{"compound": "orthorhombic As₄S₄SeTe", "space_group": "Imm2, no. 44", "system": "+3% uniaxial strain along [100], other dimensions held", "method": "r2SCAN+D3(BJ)", "E_strain [meV atom⁻¹]": 5.417, "axial stress under uniaxial loading (tensile positive) [GPa]": 2.010}
{"compound": "rhombohedral AlGaO₃", "space_group": "R3̄, no. 148", "system": "-1.5% biaxial strain in the (0001) plane", "method": "PET-OMat-S (machine-learned potential)", "E_strain [meV atom⁻¹]": 6.335, "average in-plane stress (tensile positive) [GPa]": -7.308}